Within HSE06-D3(BJ)//r2SCAN+rVV10, the reaction NH2(g) + H* → NH3(g) (abstraction by a radical) at a surface Si atom on H-covered 3C-SiC(001) 2×1 surface (in-plane supercell area 1.52 nm²) (remark: r2SCAN+rVV10 missed its lab check on barriers; a higher saddle may lie on the way) is found to have an energy of the transition state above the separated reactants of -0.08 eV and an activation energy of the reverse reaction starting from the adsorbed products of 1.15 eV.
Within RPBE//r2SCAN+rVV10, the etch step I(g) → I (on its neighbour Si and a further Si), with the surface's Si-Si parted (the first reaction of I• near the Si-Si back bond of (*Si)2(*SiH)SiI) on (2×1) Si(100) with H on every dimer atom, one each (1.18 nm² slab cell) (remark: r2SCAN+rVV10 missed its lab check on barriers; a barrierless path may exist; a lower path may exist; another bond may react more easily; semilocal DFT tends to lower or remove radicals' barriers; the saddle may be that of another motion; without the halogen atom's spin-orbit coupling) is found to have a ΔE$_{TS}$ (relative to the separated reactants) of 0.36 eV.
Within r2SCAN on r2SCAN+rVV10 geometries, the reaction La-O + H2 → La-H + H-O of one molecule with one La-O bond in a-LaAlO$_3$ (arithmetic mean across 3 typical bonds) (remark: barely checked against measurements; a learned potential made the glass; probably about 0.2 eV too low, to judge by coupled cluster on molecules; the search is unsure in glasses with a metal; at some sites the attacked bond doesn't fully break; at some sites it includes a lasting rearrangement of the glass) is found to have a transition-state energy relative to the gas-phase molecule and pristine glass of 2.02 eV.
The reaction Si-O + HBr → Si-Br + H-O of one molecule with one Si-O bond in 7 at.% F-doped silica glass (SiOF) modeled as Si$_{36}$F$_8$O$_{68}$ (arithmetic mean across 3 typical bonds) was studied in PBE0-D3(BJ) on r2SCAN+rVV10 geometries (remark: barely checked against measurements; the glass is a bond-switching model; probably about 0.2 eV too low, to judge by coupled cluster on molecules; at some sites the attacked bond doesn't fully break), where its transition-state energy relative to the gas-phase molecule and pristine glass equals 1.72 eV and its E$_{TS}$ − E(lowest state of the molecule beside the bond) equals 1.96 eV.
The reaction B-N + H2S → B-SH + H-N of one molecule with one B-N bond in a-BN with sp² hybridization (one representative bond, d(B–N) = 1.46 Å, forming ∠B–N–B = 121° and 129°, attacked B bound to 3 N, leaving N to 3 B) was studied in PBE0-D3(BJ) on r2SCAN+rVV10 geometries (remark: barely checked against measurements; the glass is a bond-switching model; probably about 0.2 eV too low, to judge by coupled cluster on molecules), where its transition-state energy relative to the gas-phase molecule and pristine glass equals 1.20 eV and its E$_{TS}$ − E(lowest state of the molecule beside the bond) equals 1.70 eV.
Within r2SCAN+rVV10, the reaction Si-O + H2O → Si-OH + H-O of one molecule with one Si-O bond in a-TiSi$_2$O$_6$ (arithmetic mean across 3 typical bonds) (remark: barely checked against measurements; a learned potential made the glass; probably about 0.2 eV too low, to judge by coupled cluster on molecules; the search is unsure in glasses with a metal; at some sites the attacked bond doesn't fully break; at some sites a higher saddle may lie on the way) is found to have a transition-state energy relative to the gas-phase molecule and pristine glass of 1.06 eV.
Within r2SCAN on r2SCAN+rVV10 geometries, the reaction Zn-O + H2S → Zn-SH + H-O of one molecule with one Zn-O bond in a-InGaZnO$_4$ (minimum from a search over such bonds) (remark: barely checked against measurements; a learned potential made the glass; probably about 0.2 eV too low, to judge by coupled cluster on molecules; the search is unsure in glasses with a metal; the molecule may have easier ways to react; the attacked bond doesn't fully break) is found to have a transition-state energy relative to the gas-phase molecule and pristine glass of 1.64 eV.
The reaction Ge-S + H2S → Ge-SH + H-S of one molecule with one Ge-S bond in a-GeS$_2$ (attack at the Ge of one GeS2 unit, 2.42 Å bond picked for low final-state energy, leaving S shared by 2 Ge with a bridging angle of 89°) was studied in rev-vdW-DF2 on r2SCAN+rVV10 geometries (remark: barely checked against measurements; a learned potential made the glass; probably about 0.2 eV too low, to judge by coupled cluster on molecules; leaves out any barrier to the bond's final parting), where its transition-state energy relative to the gas-phase molecule and pristine glass equals 0.80 eV and its E$_{TS}$ − E(lowest state of the molecule beside the bond) equals 0.40 eV.
The etch step (*O)2SiF2 + CF3(g) → (*O)SiF2• + *OCF3 (CF3• breaking the Si-O back bond, from the O side; once the site has reacted with 1 HF) on amorphous SiO$_2$ with 4.1 F/nm² (initial first coordination shell of one Si: F at 1.56, 1.57 Å and O at 1.60, 1.60 Å, in-plane cell area 1.45 nm²) was studied in rev-vdW-DF2//r2SCAN+rVV10 (remark: r2SCAN+rVV10 missed its lab check on barriers; a structure isn't fully relaxed; one patch of a glass that a learned potential made; one site of one small amorphous model; semilocal DFT tends to lower or remove radicals' barriers; the surface is metastable, as it has a lower form), where its ΔE$_{TS}$ (relative to the separated reactants) equals 3.03 eV.
Within ωB97M-V//r2SCAN+rVV10, the reaction N2H4(g) + H* → N2H3* + H2(g) (exchange with a surface group; the molecule's H atom bonds to the surface group's H atom, and the rest of the molecule stays on the surface) at a surface Ga atom on otherwise clean GaN(10-10) (1.32 nm² cell) (remark: not checked against measurements) is found to have an energy of the transition state above the separated reactants of 0.13 eV and an activation energy of the reverse reaction starting from the adsorbed products of 0.80 eV.
The reaction Hf-O + H2 → Hf-H + H-O of one molecule with one Hf-O bond in a-HfAl$_2$O$_5$ (arithmetic mean across 3 typical bonds) was studied in r2SCAN on r2SCAN+rVV10 geometries (remark: barely checked against measurements; a learned potential made the glass; probably about 0.2 eV too low, to judge by coupled cluster on molecules; the search is unsure in glasses with a metal; at some sites the attacked bond doesn't fully break), where its transition-state energy relative to the gas-phase molecule and pristine glass equals 2.50 eV.
The reaction Hf-O + CH3OH → Hf-OCH3 + H-O of one molecule with one Hf-O bond in amorphous HfSiO4 (mean over 3 typical bonds) was studied in rev-vdW-DF2 on r2SCAN+rVV10 geometries (remark: barely checked against measurements; a learned potential made the glass; probably about 0.2 eV too low, to judge by coupled cluster on molecules; the search is unsure in glasses with a metal; at some sites the attacked bond doesn't fully break), where its transition-state energy relative to the gas-phase molecule and pristine glass equals 1.55 eV.